DFT results

We ran DFT-r2SCAN on an O atom (bonded to 2 In, 1 Ga and 1 Zn; 3.24 Å from the defect) at interstitial H (charge -1; as a hydroxyl; nearest metals In at 2.5 Å, In at 2.6 Å, In at 2.7 Å, In at 2.7 Å and In at 3.0 Å) in non-crystalline In–Ga–Zn oxide with [In]:[Ga]:[Zn] = 10:1:1 (remark: not checked against measurements; a learned potential made the glass; it may ionize in a larger cell; metals trap two of the electrons, and in HSE06 such forms are almost never as stable as charge +1; includes a lasting rearrangement of the glass; without the cell's charged background, about 0.2 eV higher per unit of positive charge; with the core hole its sign may differ) and found that its initial-state ΔBE(O 1s) vs. the O mean in the defect-free film is 0.53 eV and its initial-state oxygen 1s core-electron binding energy minus that of the same atom without the defect is -0.06 eV.
When Se on Si's site next to interstitial O in diamond cubic Si (Fd-3m) (in its lowest form at each charge) is calculated with DFT-HSE06, the relaxation volume at charge +1, Fermi level at the top of the valence band is 16.5 Å³, the relaxation volume (charge state +1, electron reservoir at the CBM) is 13.6 Å³, the lower bound over defect orientations of the formation energy change per unit tensile biaxial strain in the (001) plane, charge +1, Fermi level at VBM is -137 meV/%, the max. slope of formation energy vs. (001) biaxial tensile strain across orientational variants of the defect, q = +1, EF = VBM is -107 meV/%, the minimum ∂E_form/∂ε over orientations, uniaxial tension along [110] with lateral relaxation, charge state +1, Fermi level at Ev is -111 meV/% and the upper limit over orientations of the formation energy vs. tensile strain slope, uniaxial stress along [110], charge +1, Fermi energy at the valence band edge is -17 meV/%.
We ran rev-vdW-DF2 on the reaction Mo(N(CH3)2)4(g) + 2 CH3CH2I(g) → Mo(s) + HN(CH3)2(g) + 2 CH2CHI(g) + 2 C2H6(g) + 2 CH2NH(g) + NH3(g) (remark: this method missed its lab check, putting depositions too far uphill) and found that its ΔE_rxn (electronic) is 2.21 eV, its Gibbs reaction energy at 200 °C, all gases at 1 bar each is -1.81 eV, its Gibbs reaction energy at 300 °C, all gases at 1 bar each is -2.58 eV and its Gibbs reaction energy at 400 °C, all gases at 1 bar each is -3.34 eV.
We ran RPBE//rev-vdW-DF2 on CH3NCHCCH2* dissociating to CH2CCHNCH2* + H* on Al/Cu-terminated θ-CuAl2(101) (remark: not checked against measurements) and found that its ΔrE for separately adsorbed species is 0.86 eV.
We ran r2SCAN molecular dynamics on one impact of a neutral 25 eV Ar atom on initially bare TiN(100), after adding 8.4 Cl per nm² (incident along the normal, aimed at a point 0.1 Å from the highest atom, which is Cl, on a line that passes 0.10 Å from Cl 2.2 Å above the top and 0.10 Å from Ti at the top, slab at 0 K) (remark: one trajectory, not a mean) and found that its maximum depth d_max of Ar below the topmost host atom (negative above it) is -3.29 Å, its r_min(projectile–Cl) over the trajectory is 1.59 Å, its maximum Ti recoil energy in the slab is 14.02 eV, its maximum N recoil energy in the slab is 3.18 eV and its maximum Cl recoil energy in the slab is 9.83 eV.
We ran LAK with a full core hole on r2SCAN geometries on an O atom (neighbours Ga at 1.88 Å (which has 6 O), Ga at 1.92 Å (5 O), Zn at 1.94 Å (4 O), Zn at 2.37 Å (5 O)) in amorphous In-Ga-Zn oxide (In:Ga:Zn = 3:2:1) (defect-free, quenched sample 6, 1 eV broadening, energy scale calibrated to ZnO's measured peak) (remark: such values missed their lab check; a learned potential made the glass) and found that its O K-edge XANES onset energy at σ = 0.25 Mb is 532.55 eV, its O K-edge XAS centroid (528–548 eV) is 538.88 eV, its E_peak (O K-edge XAS, peak 1 of 2) is 534.8 eV and its O K-edge XAS peak position (peak 2 of 2) is 540.4 eV.
We ran harmonic transition-state theory on RPBE//rev-vdW-DF2 on ligand loss from adsorbed Ti(N(CH3)2)3 to adsorbed Ti(N(CH3)2)2 plus adsorbed N(CH3)2 on the Si/Ti-terminated (0001) surface of Ti5Si3 (remark: the program warned about an electronic state) and found that its decadic logarithm of the forward rate coefficient in s⁻¹ at 200 °C is 11.0, its decadic logarithm of the forward rate coefficient in s⁻¹ at 300 °C is 11.5, its decadic logarithm of the forward rate coefficient in s⁻¹ at 400 °C is 11.8 and its log10 kb (s⁻¹ per site, unit coverages) at 300 °C is 10.0.
When a germanium dangling bond back-bonded to three germanium atoms near the interface of GeO2 with Ge(001) (1.5 Å into the Ge from interface 2, total charge 0, reaction: Ge-H + H2O → Ge-OH + H2) is calculated with RPBE + transition-state theory with a kT/h prefactor (remark: one path at one site in one model; the products have a lower arrangement; not checked against measurements), the zero-point-corrected log10 of the reverse reaction rate in s⁻¹ at 125 °C is -2.5 and the zero-point-corrected log10 of the reverse reaction rate in s⁻¹ at 400 °C is 4.0.
We ran DD-PBE0 on HSE06 geometries on F on O's site next to Zn on Al's site in alpha-Al2O3 (R-3c) (charge +1, spin 1/2, about C1 symmetry, nucleus: F with 2 Al at 1.89 to 1.96 Å, part of the defect, 2.72 Å from the atom with the most spin) and found that its ¹⁹F isotropic hyperfine interaction A_iso is -13.5 MHz, its ¹⁹F dipolar hyperfine coupling T (A∥ = A_iso + 2T) is 2.28 MHz and its net spin within the atom's Voronoi cell is -0.002 electrons.
When B bound to the O vacancy in ruthenium oxide (P4_2/mnm) (B next to 4 O, including the vacancy's formation, B taken from α-rhombohedral B, removed O referred to the pure element) is calculated with DFT-r2SCAN (remark: not checked against measurements; run without spin, though r2SCAN would give the crystal moments), the E_sol (no ZPE) is 1.79 eV.
When a slab model of the orthorhombic Pbcn ZrO2 (110) surface (free-standing, 6 cation layers) (indexed on a 5.0 × 5.6 × 5.2 Å cell, bare, held to its symmetry) is calculated with one-shot HSE06 on r2SCAN+rVV10 orbitals and geometries (remark: not checked against measurements; the Pbcn crystal isn't quite a minimum; keeps its phase only while its symmetry is held; the k-mesh can miss a band edge), the electron affinity from the bulk CBM, averaged over both surfaces is 0.99 eV.
When an O atom (bonded to 1 Ga and 2 Zn at 1.81 to 1.95 Å) in amorphous Ga-Zn oxide (Ga:Zn = 2:1) (defect-free, quenched sample 5) is calculated with LAK on r2SCAN geometries (remark: such values missed their lab check; a learned potential made the glass), the C_Q(¹⁷O) is 4.19 MHz.
We ran RPBE//r2SCAN+rVV10 on the reaction N(surface) + H2O(g) + 1/2 H2(g) → O(surface) + NH3(g) on O-substituted ZrN(100) (2.4 N per nm² replaced, starting from the bare surface) (0.84 nm² cell) (remark: not checked against measurements) and found that its integral reaction energy at this coverage, averaged from zero coverage is -0.27 eV and its mean energy of reaction for raising the coverage from 1.2 per nm² to this value is -0.21 eV.
When Zr on Sc's site next to interstitial H in cubic Sc2O3 (Ia-3) (charge 0, C1 symmetry, local vibrational mode: the highest of 3) is calculated with DFT-r2SCAN, the proportion of the vibrational mode's kinetic energy localised on the hydrogen of the defect is 0.98 and the vibration angle of the defect's H atom from a ⟨111⟩ direction is 18 deg.
When a Ga atom (bonded to 3 N at 1.99 to 2.00 Å; 0.0 Å from the defect's centre; 0.7 Å into the GaN from the interface at the Ga face (0001) of GaN) at a Ga dangling bond (backed by three N) (charge 0; spin moment 1 μB; 0.7 Å into the GaN from the interface at the Ga face (0001) of GaN) in a stack of HfO2/GaN(0001) is calculated with r2SCAN ΔSCF on HSE06 geometries (remark: atoms' shifts narrowly missed their lab check; one small model of the interface; the mean of any spin-split line), the ΔBE (Ga 2p, same atom, with defect minus without) is -0.04 eV.
We ran DFT-HSE06 on V_O near the a-SiO2/β-Ga2O3(-201) interface (5.8 Å into the amorphous SiO2 from interface 2, at a site bonded to 2 Si) (remark: one site in one model; this method missed its lab check) and found that its isotropic HFCC (29Si) of the atom with the largest spin population, charge state +1 is -1142.9 MHz.
We ran r2SCAN+rVV10 on interstitial Ar in Bi3SbTe6 (R-3m) (an ordered alloy) and found that its distance between Ar and its nearest neighbor Te in the 0 charge state is 3.14 Å.
We ran r2SCAN+rVV10 on an N atom (bonded to N, and to Hf of the surface) of intact adsorbed N2 on F-terminated amorphous HfO2 (6.7 F nm⁻²) (coverage 0.84 per nm²) (remark: one small patch, and a learned potential made the glass; the surface is metastable, as it has a lower form) and found that its d(N–N) is 1.09 Å, its adsorbate–substrate bond distance d(N–Hf) is 2.53 Å and its height above the topmost non-hydrogen atom of the adsorbate-free surface is -0.2 Å.
We ran DFT-r2SCAN on an O atom (neighbours In at 2.08 Å (which has 6 O), In at 2.10 Å (5 O), In at 2.14 Å (6 O); 2.75 Å from the defect) at interstitial H (charge -1; as H on metal; nearest metals In at 1.9 Å, In at 2.0 Å, Zn at 2.7 Å, In at 3.2 Å and In at 3.4 Å) in non-crystalline In-Zn oxide of metal composition In:Zn = 5:1 (remark: such values missed their lab check; a learned potential made the glass; usually not the lowest form at this charge) and found that its C_Q(¹⁷O) is 3.93 MHz and its η (EFG) is 0.22.
When a Ga atom (neighbours O at 1.87, 1.94, 1.99, 2.02 and 2.07 Å; nearest metal Ga at 2.86 Å; 1.95 Å from the defect) at an O vacancy with one H 2.5 Å away (charge 0; as H on metal; the missing O was bonded to 1 In and 3 Ga; the metals nearest to the vacant site are Ga at 1.8 Å, Ga at 2.0 Å, Ga at 2.3 Å, In at 2.6 Å and Ga at 3.2 Å) in non-crystalline In-Ga oxide of metal composition In:Ga = 1:2 is calculated with LAK on r2SCAN geometries (remark: a learned potential made the glass; this form is never the stable one in HSE06), the Ns↑ − Ns↓ in the atom's PAW sphere is 0.009 electrons, the p spin population ρp inside the atom's PAW sphere is 0.014 electrons and the d-orbital spin population in the atom's PAW sphere is 0.009 electrons.
We ran DFT-r2SCAN on the Mn_Ru + O_i defect complex in ruthenium metal (P6_3/mmc) (96-site supercell, 3.22 Å apart, sharing 2 host neighbours, O beside 4 Ru) (remark: the functionals find different magnetic states) and found that its atomic magnetic moment of manganese is 3.24 μB and its atomic magnetic moment of oxygen is 0.00 μB.
We ran HSE06-D3(BJ)//r2SCAN+rVV10 on the reaction La-O-H* + LaCp3 → La-O-La(C5H5)2* + CpH (next cycle's ligand exchange; following O-H* + LaCp3 → O-La(C5H5)2* + CpH and then O-La(C5H5)2* + H2O → O-La(C5H5)(OH)* + CpH and then O-La(C5H5)(OH)* + H2O → O-La(OH)2* + CpH; the grafted La is bonded to two O and two OH of the surface) on (101)-oriented alpha-cristobalite SiO2 with a silanol number of 4.9 OH/nm2 (all single silanols) (1.63 nm² cell) (remark: the reference surface relaxed to a lower form; the starting fragment isn't quite the equation's) and found that its calculated initial band gap Eg of the thin slab with its surface states is 6.57 eV, its top of the slab's occupied states referenced to vacuum before the step is -7.78 eV, its lowest unoccupied orbital energy of the unreacted slab on the vacuum scale is -1.22 eV, its calculated transition-state bandgap of the thin slab with surface states included is 4.47 eV, its calculated post-reaction bandgap of the thin slab with surface states included and any volatile product desorbed is 4.96 eV and its highest occupied level of the slab relative to the vacuum level after the reaction and removal of any gaseous product is -6.24 eV.
We ran HSE06 on r2SCAN geometries on a Ga atom (bonded to 5 O; to 4 O without the defect; 3.52 Å from the defect) at an O vacancy with one H 4.8 Å away (charge -1; as H on metal; the missing O was bonded to 1 In and 2 Zn; the metals nearest to the vacant site are In at 1.4 Å, Zn at 2.0 Å, Zn at 2.5 Å, Zn at 3.1 Å and Zn at 3.3 Å) in non-crystalline In–Ga–Zn oxide with [In]:[Ga]:[Zn] = 1:1:2 (remark: such values missed their lab check; a learned potential made the glass; metals trap two of the electrons, and in HSE06 such forms are almost never as stable as charge +1) and found that its ⁷¹Ga quadrupole coupling constant (C_Q) is -12.0 MHz.
When an O atom (bonded to 4 In; 3.54 Å from the defect) at an O vacancy holding one H (charge +1; as H on metal; the missing O was bonded to 4 In; nearest metals In at 2.0 Å, In at 2.3 Å, In at 2.4 Å, In at 2.8 Å and In at 4.0 Å) in amorphous In2O3 is calculated with HSE06 on r2SCAN geometries (remark: such values missed their lab check; a learned potential made the glass), the C_Q(¹⁷O) is 2.33 MHz.